r²SCAN gives a nearest-neighbor V_O–Y_Hf pair in monoclinic HfO2 (space group P2_1/c, monoclinic) (O site with 3 Hf ligands, mean bond length 2.08 Å, net spin moment 0 μB when the charge is +1 and 1 μB when it is 0, metastable geometry at charge 0) (remark: such barriers missed their lab check, and real ones can be far lower) a Marcus electron-capture barrier, q = +1 of 0.01 eV.
r²SCAN gives N on C's site next to a vacancy of C in 4H-SiC (space group P63mc) (on the hexagonal site of C and the quasi-cubic site of C, net spin 0 μB at charge +3 and 1 μB at charge +2, in a metastable form at charge +2) (remark: the pair isn't bound at some charges; such barriers missed their lab check, and real ones can be far lower) a Marcus electron-capture barrier, q = +3 of 0.82 eV, a classical hole-capture energy barrier from the crossing of the configuration-coordinate curves, initial charge +2 of 0.01 eV and a Marcus barrier for hole capture in charge state +2 of 0.01 eV.
HISS gives Be on Ga's site next to a vacancy of As in zinc-blende GaAs (space group F-43m) (net spin 0 μB at charge +2 and 1 μB at charge +1) (remark: one charge is never the lowest (negative U); other motions may carry the capture; such barriers missed their lab check, and real ones can be far lower) a Marcus electron-capture barrier, q = +2 of 0.20 eV.
HISS predicts that a nearest-neighbor H_i–V_Si pair in zinc-blende Si0.5Ge0.5 (space group F-43m, cubic) (ordered compound, not a random alloy, M_tot(q = 0) = 1 μB, M_tot(q = -1) = 2 μB) (remark: the spin is unsure; the carrier changes its orbital on the way; such barriers missed their lab check, and real ones can be far lower) has a Marcus electron-capture barrier, q = 0 of 0.68 eV and a Marcus barrier for hole capture in charge state -1 of 0.37 eV.
DD-r²SCAN gives Ta on Hf's site next to interstitial H in HfZrO4 (space group Pc) (net spin 0 μB at charge -2 and 1 μB at charge -3) (remark: such barriers missed their lab check, and real ones can be far lower) a Marcus electron-capture barrier, q = -2 of 0.00 eV.
HSE06 predicts that a nearest-neighbor V_In–Sn_In pair in cubic In2O3 (first In site 6-coordinate by O, mean 2.18 Å, second In site 6-coordinate by O, mean 2.19 Å, spin-only moments 2 μB (charge +2) and 1 μB (charge +1)) (remark: the carrier changes its orbital on the way; the host also self-traps holes; such barriers missed their lab check, and real ones can be far lower) has a Marcus barrier for hole capture in charge state +1 of 0.04 eV.
HISS predicts that a nearest-neighbor P_Si–C_O pair in alpha-quartz SiO2 (total magnetic moment 1 μB for q = +2 and 2 μB for q = +1, metastable configuration at q = +1) (remark: one charge is never the lowest (negative U); it has rearranged away from the named sites; a lower electronic state was found; the pair isn't bound at some charges; the carrier changes its orbital on the way; one vibration describes it poorly; such barriers missed their lab check, and real ones can be far lower) has a Marcus electron-capture barrier, q = +2 of 0.40 eV.
HISS predicts that N on O's site in ZrSiO4 (space group I41/amd) (net spin 2 μB at charge +3 and 1 μB at charge +2, in a metastable form at charge +2) (remark: one charge is never the lowest (negative U); the same atoms are lower as another defect; such barriers missed their lab check, and real ones can be far lower) has a Marcus electron-capture barrier, q = +3 of 1.34 eV, a classical hole-capture energy barrier from the crossing of the configuration-coordinate curves, initial charge +2 of 0.06 eV and a Marcus barrier for hole capture in charge state +2 of 0.02 eV.
HISS predicts that a nearest-neighbor S_Si–In_Si pair in c-Si (spin-polarized, total moment 0 μB at charge state +1 and 1 μB at charge state 0) (remark: such barriers missed their lab check, and real ones can be far lower) has a Marcus electron-capture barrier, q = +1 of 0.09 eV.
HSE06 predicts that the point defect Cr_Ga in GaSb-I (spin-polarized, total moment 3 μB at charge state 0 and 4 μB at charge state -1) (remark: may be a broken-symmetry spin state; such barriers missed their lab check, and real ones can be far lower) has a Marcus electron-capture barrier, q = 0 of 0.55 eV and a Marcus barrier for hole capture in charge state -1 of 0.06 eV.
HSE06 gives a nearest-neighbor V_N–O_N pair in beta-Si3N4 (3-fold Si-coordinated N site (mean distance 1.73 Å) and 3-fold Si-coordinated N site (mean distance 1.74 Å), total magnetic moment 0 μB for q = +2 and 1 μB for q = +1, metastable configuration for q = +2) (remark: one charge is never the lowest (negative U); the pair isn't bound at some charges; such barriers missed their lab check, and real ones can be far lower) a Marcus electron-capture barrier, q = +2 of 0.90 eV, a classical hole-capture energy barrier from the crossing of the configuration-coordinate curves, initial charge +1 of 0.04 eV and a Marcus barrier for hole capture in charge state +1 of 0.00 eV.
HSE06 predicts that the point defect O_i in β-Ga2O3 (total magnetic moment 1 μB for q = -1 and 0 μB for q = -2, metastable configuration at q = -2) (remark: one charge is never the lowest (negative U); the host also self-traps holes; such barriers missed their lab check, and real ones can be far lower) has a Marcus barrier for hole capture in charge state -2 of 0.13 eV.
HISS gives Ta on Ti's site in rutile TiO2 (space group P42/mnm) (net spin 0 μB at charge +1 and 1 μB at charge 0) (remark: the carrier changes its orbital on the way; depends on the cell's size; such barriers missed their lab check, and real ones can be far lower) a Marcus electron-capture barrier, q = +1 of 0.02 eV.
HSE06 gives Co on Y's site in cubic Y2O3 (space group Ia-3) (on the Y site with 6 O neighbours at a mean 2.28 Å, net spin 6 μB at charge +2 and 5 μB at charge +1, in a metastable form at charge +1) (remark: the same atoms are lower as another defect; the spin is unsure; a lower electronic state was found; the carrier changes its orbital on the way; the host also self-traps holes; such barriers missed their lab check, and real ones can be far lower) a Marcus barrier for hole capture in charge state +1 of 0.05 eV.
DD-r²SCAN predicts that a nearest-neighbor V_Ga–In_Ga pair in wurtzite GaN (space group P6_3mc, hexagonal) (spin-polarized, total moment 2 μB at charge state +1 and 3 μB at charge state 0) (remark: the same atoms are lower as another defect; may be a broken-symmetry spin state; the spin is unsure; the carrier's state changes on the way, so the curve is extrapolated; the carrier changes its orbital on the way; such barriers missed their lab check, and real ones can be far lower) has a Marcus electron-capture barrier, q = +1 of 2.48 eV.
HSE06 predicts that Si on Ga's site next to interstitial F in InGaZnO4 (space group P2/m) (with its cations ordered, net spin 1 μB at charge +1 and 0 μB at charge 0, in a metastable form at charge 0) (remark: the same atoms are lower as another defect; one vibration describes it poorly; from an extrapolated curve; such barriers missed their lab check, and real ones can be far lower) has a Marcus electron-capture barrier, q = +1 of 0.11 eV, a classical hole-capture energy barrier from the crossing of the configuration-coordinate curves, initial charge 0 of 0.11 eV and a Marcus barrier for hole capture in charge state 0 of 0.14 eV.
HISS gives the point defect Sr_Al in 2H-AlN (spin-polarized, total moment 1 μB at charge state 0 and 0 μB at charge state -1) (remark: such barriers missed their lab check, and real ones can be far lower) a Marcus barrier for hole capture in charge state -1 of 0.18 eV.
HSE06 gives a nearest-neighbor H_i–V_C pair in diamond (C) (spin-polarized, total moment 2 μB at charge state -1 and 1 μB at charge state -2) (remark: such barriers missed their lab check, and real ones can be far lower) a Marcus electron-capture barrier, q = -1 of 0.88 eV.
DD-r²SCAN predicts that the point defect Ge_Hf in hafnon (HfSiO4) (spin-polarized, total moment 1 μB at charge state -1 and 0 μB at charge state -2) (remark: one charge is never the lowest (negative U); other motions may carry the capture; such barriers missed their lab check, and real ones can be far lower) has a Marcus barrier for hole capture in charge state -2 of 1.55 eV.
HSE06 predicts that the point defect V_Te in cubic ZnTe (spin-polarized, total moment 1 μB at charge state +1 and 0 μB at charge state 0) (remark: one charge is never the lowest (negative U); one vibration describes it poorly; from an extrapolated curve; such barriers missed their lab check, and real ones can be far lower) has a Marcus electron-capture barrier, q = +1 of 0.10 eV, a classical hole-capture energy barrier from the crossing of the configuration-coordinate curves, initial charge 0 of 0.04 eV and a Marcus barrier for hole capture in charge state 0 of 0.05 eV.